First-principles data

Calculations on ZnPt3SrB (P6/mmm, #191) with r²SCAN yield an average QTAIM atomic volume of Sr of 17.0 Å^3, an average QTAIM atomic volume of Pt of 20.5 Å^3, an average QTAIM atomic volume of Zn of 13.3 Å^3 and an average QTAIM atomic volume of B of 6.5 Å^3.

With r²SCAN, we obtain for In4La5Ge (P4/mmm, #123) a 5p-projected electron count per In site in the occupied bands of 1.9, a normalized first moment of the occupied In 5p projected density of states about EF of -1.50 eV, a 4s-projected electron count per Ge site in the occupied bands of 1.4, a normalized first moment of the occupied Ge 4s projected density of states about EF of -7.93 eV, a 4p-projected electron count per Ge site in the occupied bands of 2.8 and a normalized first moment of the occupied Ge 4p projected density of states about EF of -1.73 eV.

Calculations on In2CuPt9 (P4/mmm, #123) with r²SCAN yield a plasma energy ħω_p of 4.76 eV, a r.m.s. Fermi speed of 3.76 ×10⁵ m/s, a product of resistivity and mean free path of 9.11 ×10⁻¹⁶ Ω m², a lowest Drude plasma frequency of 4.14 eV, a largest principal plasma frequency of 5.05 eV and a ρλ product along the best axis of 8.08 ×10⁻¹⁶ Ω m².

With HSE, we obtain for PdCeSb (P63/mmc, #194) a calculated E_gap of 0.00 eV.

Calculations on ScZrZn17 (R3m) with r²SCAN yield a lightness (L*) of 80, a redness (a*) of 1, a CIELAB b* of -2 and a metric chroma C*ab of 2.

With r²SCAN, we obtain for Lu6RuO12 (R-3) a nearest-neighbour Ru–O distance of 1.95 Å and a nearest-neighbour Lu–O distance of 2.14 Å.

Calculations on WTa (Cm, #8) with r²SCAN yield a reflectivity (450 nm) of 51 %, a reflectivity (550 nm) of 53 %, a reflectivity (633 nm) of 55 % and a reflectivity (650 nm) of 55 %.

Calculations on Pu2CuCaO8 (Cmmm, #65) with r²SCAN yield a nearest-neighbour Pu–O distance of 1.89 Å, a nearest-neighbour Cu–O distance of 2.00 Å and a nearest-neighbour Ca–O distance of 2.18 Å.

Calculations on BiLi5O5 (C2/m, #12) with r²SCAN yield a K/G of 1.56, a longitudinal sound velocity of 5.96 km s⁻¹, a speed of sound (transverse waves) of 3.51 km s⁻¹, an average acoustic velocity of 3.89 km s⁻¹, a Debye temperature TD of 528 K and a minimum phonon thermal conductivity of 1.5 W/(m K).

With r²SCAN, we obtain for PtPdCaGe2 (P4/nmm, #129) an absolute value of the nuclear quadrupole coupling constant of palladium of 71.5 MHz and a frequency of the uppermost Pd NQR line of 21.5 MHz.

Calculations on Pt6CrTi (P4/mmm, #123) with r²SCAN yield an absorption cross section per particle volume (C_abs/V) for a small sphere immersed in water, 400 to 700 nm of 8.7 μm²/μm³ and an absorption cross section per particle volume (C_abs/V) for a small sphere immersed in water, 700 to 1350 nm of 3.1 μm²/μm³.

With r²SCAN, we obtain for YAg3Zn8 (P3m1) a 4d-projected local density of states at the Fermi level per eV per yttrium atom of 1.14, a 4d-projected local density of states at the Fermi level per eV per silver atom of 0.063 and a 3d-projected local density of states at the Fermi level per eV per zinc atom of 0.010.